Computed values

When monoclinic MoSeTe in No. 8 is calculated with PBE+D3(BJ), the lattice parameter a is 27.27 Å, the lattice parameter b is 3.385 Å, the unit cell dimension c is 5.852 Å, the density is 7.615 g/cc, the mean distance to the closest neighbouring atom is 2.594 Å and the conventional unit cell angle β is 102.4 deg.
We ran DFT-PBEsol on InGa2Al2As5 in R3m and found that its lattice parameter a is 4.069 Å, its unit cell dimension c is 49.92 Å, its density is 4.753 g/cc, its mean distance to the closest neighbouring atom is 2.469 Å and its minimum distance between any two atoms is 2.439 Å.
We ran DFT-PBEsol on a Ba(K) center in rhombohedral KLiTaNbO6 in No. 146 (1 in 4) and found that its lattice parameter a is 5.594 Å, its unit cell dimension c is 13.95 Å, its average nearest-neighbor distance at the 12-coordinate dopant site is 2.799 Å and its volumetric strain based on volume per atom is 1.379 %.
We ran DFT-PBEsol on Fe substituting for Ni (next to 1 Au, 3 Cu, 6 Ni and 4 Sn) in Ni4AuCuSn2 in R-3m (25% Fe) and found that its lattice parameter a is 4.246 Å, its unit cell dimension c is 21.03 Å, its average nearest-neighbor distance at the 14-coordinate dopant site is 2.758 Å and its volumetric strain based on volume per atom is 1.051 %.
We ran DFT-PBE on InAlO3 in R3c and found that its lattice parameter a is 5.199 Å, its unit cell dimension c is 13.52 Å, its density is 5.977 g/cc, its mean distance to the closest neighbouring atom is 1.951 Å and its mean nearest-neighbour (NN) distance of indium for a coordination number of 6 is 2.214 Å.
When cubic Li2CuGe in No. 216 is calculated with DFT-PBE, the lattice parameter a is 5.963 Å, the density is 4.702 g/cc, the mean distance to the closest neighbouring atom is 2.582 Å and the minimum distance between any two atoms is 2.582 Å.
When orthorhombic TaRe in No. 65 is calculated with DFT (LDA), the lattice parameter a is 3.143 Å, the lattice parameter b is 4.508 Å and the unit cell dimension c is 4.407 Å.
When orthorhombic ScTaB2 in No. 31 is calculated with DFT-PBEsol, the lattice parameter a is 3.133 Å, the lattice parameter b is 6.424 Å, the unit cell dimension c is 4.702 Å, the density is 8.687 g/cc, the mean distance to the closest neighbouring atom is 2.139 Å and the minimum distance between any two atoms is 1.852 Å.
We ran DFT (LDA) on a B(Si) center in trigonal Hf3TiSi2C6 in No. 157 (1 in 6) and found that its lattice parameter a is 6.204 Å, its unit cell dimension c is 4.585 Å, its average nearest-neighbor distance at the 4-coordinate dopant site is 2.033 Å and its volumetric strain based on volume per atom is 0.174 %.
We ran DFT-PBEsol on a P(Te) center in wurtzite MgTe (1 in 18) and found that its lattice parameter a is 4.535 Å, its unit cell dimension c is 7.375 Å, its average nearest-neighbor distance at the 4-coordinate dopant site is 2.487 Å and its volumetric strain based on volume per atom is -1.725 %.
We ran DFT-r2SCAN on PbCdSnTe3 in P3m1 and found that its lattice parameter a is 4.486 Å, its unit cell dimension c is 10.92 Å, its density is 7.162 g/cc, its mean distance to the closest neighbouring atom is 3.133 Å and its minimum distance between any two atoms is 3.060 Å.
When an I(S) center (site 2 of 4) in monoclinic ordered Hg0.5Zn0.5S in No. 3 (8.33% I) is calculated with DFT-r2SCAN, the lattice parameter a is 7.025 Å, the lattice parameter b is 3.892 Å, the unit cell dimension c is 9.304 Å, the average nearest-neighbor distance at the 4-coordinate dopant site is 2.951 Å and the volumetric strain based on volume per atom is 3.760 %.